Formula  Case  Method  Remark  Result
am-InGaZnO$_{4}$  Zn atom (bonded to 4 O; 3.96 Å from the defect) at an O vacancy (charge +2; the missing O was bonded to 2 In and 1 Zn; nearest metals In at 2.0 Å, In at 2.1 Å, Zn at 2.8 Å, Zn at 3.5 Å and Ga at 3.6 Å)  HSE06 on r2SCAN geometries  such values missed their lab check; a learned potential made the glass; includes a lasting rearrangement of the glass  C_Q(⁶⁷Zn) 33.2 MHz
amorphous indium-zinc oxide (1:3 In:Zn)  Zn atom (neighbours O at 2.00, 2.01 and 2.02 Å; H at 1.67 Å; nearest metal Zn at 2.80 Å; 1.67 Å from the defect) at interstitial H (charge -1; as H on metal; nearest metals Zn at 1.7 Å, Zn at 1.7 Å, Zn at 2.5 Å, Zn at 2.7 Å and Zn at 2.8 Å)  DFT-r2SCAN  such values missed their lab check; a learned potential made the glass; usually not the lowest form at this charge  C_Q(⁶⁷Zn) -16.2 MHz; asymmetry η$_{Q}$ of the quadrupole coupling tensor 0.41
In-Ga-Zn oxide (amorphous, 5:1:6 metal atomic ratio)  Zn atom (bonded to 4 O at 1.92 to 2.01 Å), no defects, quench #1  DFT-r2SCAN  such values missed their lab check; a learned potential made the glass  C_Q(⁶⁷Zn) 16.9 MHz; asymmetry η$_{Q}$ of the quadrupole coupling tensor 0.35
amorphous gallium-zinc oxide (1:5 Ga:Zn)  Zn atom (bonded to 4 O; 3.33 Å from the defect) at an O vacancy (charge 0; the missing O was bonded to 1 Ga and 3 Zn; nearest metals Zn at 1.3 Å, Zn at 1.6 Å, Zn at 1.8 Å, Ga at 2.3 Å and Zn at 3.3 Å)  LAK on r2SCAN geometries  such values missed their lab check; a learned potential made the glass  C_Q(⁶⁷Zn) 27.5 MHz
In-Ga-Zn oxide (amorphous, 1:1:4 metal atomic ratio)  Zn atom (bonded to 5 O; to 4 O without the defect; 2.40 Å from the defect) at interstitial H (charge -1; as a hydroxyl; nearest metals Zn at 2.4 Å, Zn at 2.5 Å, Ga at 2.5 Å, Ga at 2.8 Å and In at 3.2 Å)  HSE06 on r2SCAN geometries  such values missed their lab check; a learned potential made the glass; it may ionize in a larger cell; metals trap two of the electrons, and in HSE06 such forms are almost never as stable as charge +1; includes a lasting rearrangement of the glass  C_Q(⁶⁷Zn) 11.6 MHz
In-Ga-Zn oxide (amorphous, 4:2:3 metal atomic ratio)  Zn atom (bonded to 4 O; 2.69 Å from the defect) at interstitial H (charge +1; as a hydroxyl; nearest metals Ga at 2.4 Å, Zn at 2.5 Å, In at 2.5 Å, Zn at 2.7 Å and In at 2.7 Å)  HSE06 on r2SCAN geometries  such values missed their lab check; a learned potential made the glass  C_Q(⁶⁷Zn) 26.4 MHz
amorphous gallium-zinc oxide (1:2 Ga:Zn)  Zn atom (bonded to 4 O; 2.12 Å from the defect) at an O vacancy (charge +2; the missing O was bonded to 4 Zn; nearest metals Zn at 2.1 Å, Zn at 2.4 Å, Zn at 2.5 Å, Zn at 2.9 Å and Ga at 3.0 Å)  DFT-r2SCAN  such values missed their lab check; a learned potential made the glass; includes a lasting rearrangement of the glass; the sign means little, as η is near 1  C_Q(⁶⁷Zn) 22.8 MHz; asymmetry η$_{Q}$ of the quadrupole coupling tensor 0.90